First-principles data

Zr5TiN6 (C2/m) by r²SCAN -> formation energy -1.9 eV/atom
WMo3 (C2/m) by r²SCAN -> formation energy 0.0 eV/atom
NbMnFe (No. 74) by r²SCAN -> formation energy 0.0 eV/atom
YIrPdGe2 (No. 119) by r²SCAN -> formation energy -0.8 eV/atom